{"compound": "TiSi4C5", "space_group": "I-4", "method": "RPA@r2SCAN", "heat of formation [eV/atom]": -0.20}
{"compound": "YInNa2IBr5", "space_group": "P1", "method": "mBEEF", "remark": "doubtful: it includes the strain energy of another functional's geometry", "heat of formation [eV/atom]": -1.72}
{"compound": "In2NiPd", "space_group": "Fm-3m", "method": "r2SCAN", "heat of formation [eV/atom]": -0.31}
{"compound": "Al2AuAg3La2Mg2", "space_group": "C2", "method": "TM", "heat of formation [eV/atom]": -0.29}
{"compound": "In4Si3GeO14", "space_group": "Pm", "method": "PBEsol", "heat of formation [eV/atom]": -2.07}
{"compound": "Au3Ca2Si", "space_group": "Pmm2", "method": "HSE06", "heat of formation [eV/atom]": -0.64}
{"compound": "AlSc2La2N5", "space_group": "R3m", "method": "optB86b-vdW", "remark": "doubtful: it includes the strain energy of another functional's geometry", "heat of formation [eV/atom]": -1.50}
{"compound": "GaSb3SeTe5", "space_group": "Pm", "method": "HSE06+D3(BJ)", "heat of formation [eV/atom]": -0.18}
{"compound": "TiBa2GeO6", "space_group": "Fm-3m", "method": "r2SCAN", "heat of formation [eV/atom]": -2.89}
{"compound": "B4CO4", "space_group": "I-4", "method": "PBEsol", "heat of formation [eV/atom]": -1.79}
{"compound": "NaNO2", "space_group": "Amm2", "method": "PBEsol+D3", "heat of formation [eV/atom]": -0.93, "experiment": "NaNO2 (Imm2): formation enthalpy = -358.7 kJ/mol (298 K)"}
{"compound": "Co3Ru3MoTa", "space_group": "P4mm", "method": "r2SCAN", "heat of formation [eV/atom]": 0.00}
{"compound": "Zn3BeS2Te2", "space_group": "Amm2", "method": "PBEsol", "heat of formation [eV/atom]": -0.55}
{"compound": "BiAgRb2", "space_group": "Cmcm", "method": "HSE06", "heat of formation [eV/atom]": -0.38}
{"compound": "SnTa2Mg", "space_group": "P4/mmm", "method": "SCAN", "remark": "doubtful: it includes the strain energy of another functional's geometry", "heat of formation [eV/atom]": 0.05}
{"compound": "IrCdRbBr5Cl", "space_group": "P1", "method": "r2SCAN", "heat of formation [eV/atom]": -1.12}
{"compound": "EuLaPd2Sb2", "space_group": "P-3m1", "method": "r2SCAN", "heat of formation [eV/atom]": -1.18}
{"compound": "Cu2YLaSi2", "space_group": "P-3m1", "method": "PET-MAD-S 1.6 (machine-learned potential)", "heat of formation [eV/atom]": -0.72}
{"compound": "InPt2Mg", "space_group": "P4/mmm", "method": "PBEsol", "heat of formation [eV/atom]": -0.63}
{"compound": "KScO2", "space_group": "P63/mmc", "method": "r2SCAN", "heat of formation [eV/atom]": -3.03}
{"compound": "MgLa", "space_group": "P4/nmm", "method": "HSE06", "remark": "doubtful: it includes the strain energy of another functional's geometry", "heat of formation [eV/atom]": -0.02, "experiment": "MgLa (Pm-3m): formation enthalpy = -0.0932 eV/atom (298 K)"}
{"compound": "Bi3Au4Ca4As", "space_group": "Imm2", "method": "vdW-DF3-opt2", "heat of formation [eV/atom]": -0.71}
{"compound": "ZnSn2O3", "space_group": "C2/m", "method": "BEEF-vdW", "heat of formation [eV/atom]": -1.13}
{"compound": "Al2Si2O7", "space_group": "C2/m", "method": "SevenNet-0 (machine-learned potential)", "heat of formation [eV/atom]": -2.86, "experiment": "Al2Si2O7 (phase not stated): formation enthalpy = -767.5 kcal/mol (298 K)"}